First-principles data

| Formula | System | Functional | Remark | Result |
|---|---|---|---|---|
| a-Zr0.53P0.15N0.32 | - | r²SCAN | a learned potential made the glass | density 5.992 g/cm^3; ⟨CN⟩ 9.170; average nearest-neighbor bond length 2.768 angstrom; energy of formation from the elements -1.401 eV atom⁻¹ |
| a-In0.65Hf0.24Zr0.11O1.68 | - | r2SCAN+rVV10 | a learned potential made the glass; this method failed its lab check; its conductivities tend to be low | Allen–Feldman thermal conductivity κAF at 300 K 0.808 W/(m·K); coefficient of thermal diffusivity at 300 K 0.325 mm²/s |
| a-Ge0.27Se0.14S0.59 | - | r2SCAN with HSE06's shift | a learned potential made the glass | index of refraction (n) for 1550 nm light 2.157 |
| a-Nb–O (28.6 at.% Nb and 71.4 at.% O) | Cl substituting for O | HSE06 | this method missed its lab check; a learned potential made the glass | standard deviation of the vertical 0 → +1 trap level above the valence band edge, taken over sites 0.34 eV; standard deviation of the vertical -1 → 0 trap level above the valence band edge, taken over sites 0.28 eV |